Computed values

compound; symmetry; functional; energy separation between the spin-up and spin-down valence band maxima [eV]; energy of the other spin channel's band edge above the conduction band minimum [eV]
calcium yttrium cobalt oxide (Ca₉Y₃Co₄O₂₄); P1; r2SCAN+U; 0.11; 0.74
YbYGe₂O₇; C2; r2SCAN; 0.48; 3.11
copper gold fluoride (CuAu₂F₈); P2₁/c; r2SCAN+U; 0.03; 0.38
Tl2CrUCl8; P-1; r2SCAN+U+rVV10; 1.27; 0.95
CuB₂O₄; I-42d; r2SCAN; 0.34; 0.01
TiVO4; C2; r2SCAN+U; 1.56; 0.59
Eu(TeO₃)Cl; Pnma; r2SCAN; 0.22; 3.82
cerium indium tin bromide (CeInSn₂Br₈); P2/m; r2SCAN+U; 0.00; 0.47